Task: estimate the optB88-vdW//r²SCAN+rVV10 result for a full inhibitor layer of hexanethiol (bound by HexSH + OH* → C6H13S* + H2O) on amorphous SiO2 with 4.1 OH per nm² (1.45 nm² cell, 3.4 molecules per nm²) (remark: r2SCAN+rVV10 missed its lab check on layers' densities and losses; one patch of a glass that a learned potential made; the full layer is unfavourable at 200 °C and 100 Pa; the slab has a lower form; this layer may not form).
Answer: layer-averaged reaction energy per molecule 0.00 eV and ΔE_rxn for re-adsorbing the most weakly bound molecule 0.03 eV